ordered Au₂AgZn₀.₅Cd₀.₅ (I4/mmm, no. 139) by r2SCAN+rVV10 (remark: doubtful: it includes the strain energy of another functional's geometry) → formation energy -0.12 eV/atom